With transition-state theory on rev-vdW-DF2//r²SCAN+rVV10, we obtain for the reaction Mo(CO)6 → Mo(CO)5* + CO at a full inhibitor layer of 2,2,6,6-tetramethyl-3,5-heptanedione (enol) (bound by Hthd + NH2* → C11H19O2* + NH3; 1.7 per nm²) on amorphous Si3N4 with 4.3 NH2 and 4.3 NH per nm² (1.16 nm² cell, gas at 10 Pa) (remark: not checked against measurements; from a constrained structure, not a true saddle; its edge-sharing tetrahedra may be unusually reactive; one patch of a glass that a learned potential made; the slab has a lower form; with estimated vibrations) a log10 of the rate constant of the reaction from the adsorbed state in s⁻¹ (250 °C) of -42.7.
With transition-state theory on rev-vdW-DF2//r²SCAN+rVV10, we obtain for the reaction [C5H7O2]* + MoOCl4 → Cl* + [C5H7O2]MoOCl3* at a full inhibitor layer of acetylacetone (enol) (bound by Hacac + OH* → C5H7O2* + H2O; 3.6 per nm²) on amorphous Al2O3 with 7.2 OH per 100 Å² of surface (10 Pa gas pressure, 1.11 nm² cell) (remark: not checked against measurements; a higher saddle may lie on the way; an unconfirmed saddle; one patch of a glass that a learned potential made; the adsorbed precursor is ionized, so this holds only at about one per cell; the slab has a lower form; with estimated vibrations) a log10 of the rate constant of the reaction from the adsorbed state in s⁻¹ (400 °C) of -11.0.
Calculations on the reaction Hf(NMe2)4 → Hf(NMe2)3* + NMe2* (Hf(NMe2)4 = tetrakis(dimethylamido)hafnium) at a full inhibitor layer of 3-hexyne (bound by hexyne → C6H9* + ½ H2; 3.2 per nm²) on Ru (0001), bare (10 Pa gas pressure, 1.57 nm² cell) with transition-state theory on optB88-vdW//r²SCAN+rVV10 (remark: not checked against measurements; from a constrained structure, not a true saddle; with estimated vibrations) yield a log10 of the rate constant of the reaction from the adsorbed state in s⁻¹ (250 °C) of -25.5.
With transition-state theory on ωB97M-V//r²SCAN+rVV10, we obtain for the reaction Ru(acac)2(CO)2 → Ru(acac)2(CO)* + CO (Ru(acac)2(CO)2 = bis(acetylacetonato)dicarbonylruthenium) at a full inhibitor layer of (dimethylamino)trimethylsilane (bound by SiMe3(NMe2) + H* → SiC3H9* + C2H7N; 2.8 per nm²), less one molecule per cell, on amorphous SiO2 with 4.1 OH per nm² (1.45 nm² cell, gas at 10 Pa) (remark: not checked against measurements; an unconfirmed saddle; crowded by its periodic images; one patch of a glass that a learned potential made; the slab has a lower form; with estimated vibrations) a log10 of the rate constant of the reaction from the adsorbed state in s⁻¹ (250 °C) of -4.4.
Calculations on the reaction Si(nBu)(OH)3 → C4H11O3Si* + H* (by C-H scission; Si(nBu)(OH)3 = butyltrihydroxysilane) on W (110), bare (10 Pa gas pressure, 1.13 nm² cell) with transition-state theory on rev-vdW-DF2//r²SCAN+rVV10 (remark: this method missed its lab check on sticking probabilities; crowded by its periodic images; the adsorbed molecule has a nearly broken bond; with estimated vibrations) yield a log10 of the rate constant of the reaction from the adsorbed state in s⁻¹ (250 °C) of 6.1.
Calculations on the reaction MoCl5 → MoCl4* + Cl* at a full inhibitor layer of acetylacetone (enol) (bound by Hacac + OH* → C5H7O2* + H2O; 3.1 per nm²), less one molecule per cell, on amorphous Ta2O5 with 4.7 OH per 100 Å² of surface (10 Pa gas pressure, 1.27 nm² cell) with transition-state theory on HSE06-D3(BJ)//r²SCAN+rVV10 (remark: not checked against measurements; from a constrained structure, not a true saddle; one patch of a glass that a learned potential made; the reference layer relaxed to a lower form; the slab has a lower form; with estimated vibrations) yield a log10 of the rate constant of the reaction from the adsorbed state in s⁻¹ (400 °C) of 10.0.
Calculations on the reaction MoCl5 → MoCl4* + Cl* at a full inhibitor layer of acetone (bound by acetone → C3H5O* + ½ H2; 4.6 per nm²) on Mo (110), bare (10 Pa gas pressure, 1.54 nm² cell) with transition-state theory on optB88-vdW//r²SCAN+rVV10 (remark: not checked against measurements; each molecule is taken to wait as the bound ion; from a constrained structure, not a true saddle; the adsorbed precursor is ionized, so this holds only at about one per cell; the inhibitors move aside, over an unknown barrier; with estimated vibrations) yield a log10 of the rate constant of the reaction from the adsorbed state in s⁻¹ (400 °C) of 8.2.
Calculations on the reaction [C4H7O]* + RuCp2 → C5H5* + [C4H7O]Ru(C5H5)* (RuCp2 = bis(cyclopentadienyl)ruthenium) at a full inhibitor layer of butanal (bound by butanal → C4H7O* + ½ H2; 5.6 per nm²) on clean (100) surface of TiN (10 Pa gas pressure, 1.78 nm² cell) with transition-state theory on rev-vdW-DF2//r²SCAN+rVV10 (remark: not checked against measurements; from a constrained structure, not a true saddle; its electronic state is in doubt; with estimated vibrations) yield a log10 of the rate constant of the reaction from the adsorbed state in s⁻¹ (250 °C) of -42.2.
With transition-state theory on optB88-vdW//r²SCAN+rVV10, we obtain for the reaction O-H* + HfCp2Me2 → O-Hf(C5H5)2Me* + CH4 (HfCp2Me2 = bis(cyclopentadienyl)dimethylhafnium) at a full inhibitor layer of acetylacetone (enol) (bound by Hacac + OH* → C5H7O2* + H2O; 3.3 per nm²), less one molecule per cell, on amorphous HfO2 with 6.7 OH per nm² (1.19 nm² cell, gas at 10 Pa) (remark: not checked against measurements; a higher saddle may lie on the way; a spectator ligand has slipped on or left its metal; an unconfirmed saddle; one patch of a glass that a learned potential made; with estimated vibrations) a log10 of the rate constant of the reaction from the adsorbed state in s⁻¹ (250 °C) of -12.2.
With transition-state theory on rev-vdW-DF2//r²SCAN+rVV10, we obtain for the reaction Hthd → C11H19O2* + H* (by C-H scission; Hthd = 2,2,6,6-tetramethyl-3,5-heptanedione (enol)) on bare Cu(111) (1.48 nm² cell, gas at 10 Pa) (remark: this method missed its lab check on sticking probabilities; with estimated vibrations) a log10 of the rate constant of the reaction from the adsorbed state in s⁻¹ (250 °C) of 0.7.
With transition-state theory on optB88-vdW//r²SCAN+rVV10, we obtain for the reaction O-[C3H9Si]* + Ru(EtCp)2 → O-Ru(EtCp)* + [C3H9Si]EtCp (Ru(EtCp)2 = bis(ethylcyclopentadienyl)ruthenium) at a full inhibitor layer of (dimethylamino)trimethylsilane (bound by SiMe3(NMe2) + H* → SiC3H9* + C2H7N; 3.4 per nm²), less one molecule per cell, on amorphous TiO2 with 4.1 OH per 100 Å² of surface (10 Pa gas pressure, 1.46 nm² cell) (remark: not checked against measurements; one patch of a glass that a learned potential made; with estimated vibrations) a log10 of the rate constant of the reaction from the adsorbed state in s⁻¹ (250 °C) of -27.1.
With transition-state theory on rev-vdW-DF2//r²SCAN+rVV10, we obtain for the reaction butanal → butanal* (bound by its C and its O) on Mo native oxide, modeled as a-MoO3 with 4.1 OH/nm² (10 Pa gas pressure, 1.46 nm² cell) (remark: this method missed its lab check on sticking probabilities; a lower path may exist; one patch of a glass that a learned potential made; with estimated vibrations) a log10 of the rate constant of the reaction from the adsorbed state in s⁻¹ (250 °C) of 0.4.
With transition-state theory on ωB97M-V//r²SCAN+rVV10, we obtain for the reaction PH3 → PH2* + H* (opening one of the surface's Si-Si bonds) on Si(100)-(2×1), with one Cl on each dimer atom (1.18 nm² cell, gas at 10 Pa) (remark: r2SCAN+rVV10 missed its lab check on sticking probabilities; with estimated vibrations) a log10 of the rate constant of the reaction from the adsorbed state in s⁻¹ (250 °C) of -9.3.
Calculations on the reaction N-H* + MoCp2H2 → N-MoH(C5H5)2* + H2 (MoCp2H2 = bis(cyclopentadienyl)dihydridomolybdenum) on AlN(0001) with 3/4 ML NH2 and 1/4 ML NH3 on the top-layer Al atoms (10 Pa gas pressure, 1.00 nm² cell) with transition-state theory on optB88-vdW//r²SCAN+rVV10 (remark: r2SCAN+rVV10 missed its lab check on sticking probabilities; a higher saddle may lie on the way; an upper limit; the polar slab has an unscreened field; with estimated vibrations) yield a log10 of the rate constant of the reaction from the adsorbed state in s⁻¹ (250 °C) of -20.0.
With transition-state theory on optB88-vdW//r²SCAN+rVV10, we obtain for the reaction N-H* + RuO4 → N-RuO3(OH)* on a-Si2N2O with NH2, OH and NH surface densities of 1.7, 3.4 and 3.4 nm⁻² (10 Pa gas pressure, 1.18 nm² cell) (remark: r2SCAN+rVV10 missed its lab check on sticking probabilities; an electron probably moves on adsorption; its edge-sharing tetrahedra may be unusually reactive; one patch of a glass that a learned potential made; the slab has a lower form; with estimated vibrations) a log10 of the rate constant of the reaction from the adsorbed state in s⁻¹ (250 °C) of 0.1.